Task: estimate the PET-OMAD-S (machine-learned potential) result for MoP2 (molybdenum diphosphide) in No. 12.
Answer: formation energy -0.64 eV/atom

Task: estimate the SevenNet-0+D3(BJ) (machine-learned potential) result for Bi2Sb4Se2Te7 in No. 8.
Answer: formation energy -0.22 eV/atom

Task: estimate the PBE result for PtRuPd2Ni2Si3 in Amm2 (remark: doubtful: it includes the strain energy of another functional's geometry).
Answer: formation energy -0.58 eV/atom

Q: What does LDA give for CuNi11Al4 in No. 221 (remark: doubtful: it includes the strain energy of another functional's geometry)?
A: The formation energy is -0.39 eV/atom.

Q: What does LDA give for HgZn2Te3 in P3m1 (remark: doubtful: it includes the strain energy of another functional's geometry)?
A: The formation energy is -0.29 eV/atom.

Q: What does PBE give for MoW2N3 in No. 155?
A: The formation energy is -0.16 eV/atom.

Q: What does PBE+D3(BJ) give for HgSnSe3 in No. 156?
A: The formation energy is -0.17 eV/atom.

Task: estimate the PBE result for SnPb3Te4 in No. 221.
Answer: formation energy -0.37 eV/atom

Task: estimate the PET-OMat-S (machine-learned potential) result for Hf2TiCN2 in No. 164.
Answer: formation energy -1.53 eV/atom

Q: What does LAK give for cubic antiperovskite potassium auride oxide?
A: The formation energy is -1.01 eV/atom.

Q: What does r²SCAN give for RhAsI in No. 156 (remark: doubtful: it includes the strain energy of another functional's geometry)?
A: The formation energy is -0.26 eV/atom.

Q: What does MACE-MPA-0 (machine-learned potential) give for Pd4Ni2SnGe2 in No. 6?
A: The formation energy is -0.45 eV/atom.

Task: estimate the PBE+D3(BJ) result for In3Ga3P2Sb4 in No. 8 (remark: doubtful: it includes the strain energy of another functional's geometry).
Answer: formation energy -0.10 eV/atom

Q: What does PBE+D3(BJ) give for LiBi8InTe14 in No. 10?
A: The formation energy is -0.28 eV/atom.

Task: estimate the PBEsol result for MgCdZn4O6 in No. 146.
Answer: formation energy -1.58 eV/atom

Task: estimate the PET-MAD-S 1.6 (machine-learned potential) result for SrCaCd4Sb4 in P-3m1.
Answer: formation energy -0.62 eV/atom